First-principles data

AuScS₂ in C2/m, monoclinic by DFT-HSE06 → calculated energy gap 1.9 eV
Gd₂Cu(SO₄)₂(TeO₃)₂ in P1̄, triclinic by DFT-r2SCAN → shear modulus μ 33.5 GPa, Young's modulus E 84.0 GPa, Poisson's ratio 0.25, mass per unit volume 5.34 g/cm3, bulk modulus 54.8 GPa, universal anisotropy index A^U 0.77
Rb₂TlZn₂F₇ in I4/mmm, tetragonal by DFT-r2SCAN → splitting of the top two valence bands 0.55 eV
SrLa₂Zn in P4/mmm, tetragonal by DFT-r2SCAN → shear modulus μ 15.4 GPa, Young's modulus E 38.7 GPa, Poisson's ratio 0.26, mass per unit volume 4.82 g/cm3, bulk modulus 26.3 GPa, universal anisotropy index A^U 0.06
YSc₂ in Cm, monoclinic by DFT-r2SCAN → net magnetization 0.28 T, spin polarization P at the Fermi energy -9 %
ordered W₀.₇₅Mo₀.₂₅ in R3̄m, rhombohedral by DFT-r2SCAN → volume-normalized absorption cross section of a small nanosphere in water (400–700 nm) 10 μm²/μm³, volume-normalized absorption cross section of a small nanosphere in water (700–1350 nm) 5.4 μm²/μm³
C₁₀H₁₄BrN₃O₂ in Cc, monoclinic by r2SCAN + spin-orbit coupling → spin splitting of the valence band 0.00 meV, spin-splitting energy ΔE (CB) 0.00 meV
BaAg₁₀Ga₂ in Fmmm, orthorhombic by DFT-r2SCAN → ε″ (interband, 0.5 eV) 74, ε″ (interband, 0.75 eV) 66, ε″ (interband, 1 eV) 61, ε″ (interband, 1.25 eV) 38, ε″ (interband, 1.5 eV) 26, ε″ (interband, 2 eV) 11
Ca6MgIn3 in P21/m by DFT-r2SCAN → ħω_p 1.72 eV, rms electron group velocity at E_F 3.01 ×10⁵ m/s, ρλ 53.3 ×10⁻¹⁶ Ω m², smallest intraband plasma frequency 1.36 eV, maximum Drude plasma frequency 1.93 eV, ρ_0λ along the best axis 43.6 ×10⁻¹⁶ Ω m²
Ti₄AuAlN₂ in P6̄m2, hexagonal by DFT-r2SCAN → mean imaginary dielectric constant ε₂ due to interband transitions at wavelengths of 800 to 2500 nm 45
Pd₃AuZn₄ in P4/mmm, tetragonal by DFT-r2SCAN → Pd 4d PDOS per atom integrated over occupied states 9.6, barycentre of the filled part of the Pd 4d band referenced to the Fermi energy -3.39 eV, Au 5d PDOS per atom integrated over occupied states 9.8, barycentre of the filled part of the Au 5d band referenced to the Fermi energy -5.15 eV, Zn 3d PDOS per atom integrated over occupied states 10, barycentre of the filled part of the Zn 3d band referenced to the Fermi energy -7.63 eV
Co₃RuS₈ in R3̄, rhombohedral by DFT-r2SCAN → Co 3d projected DOS at the Fermi level (states/eV per Co atom) 0.57, Ru 4d projected DOS at the Fermi level (states/eV per Ru atom) 0.28, S 3p projected DOS at the Fermi level (states/eV per S atom) 0.18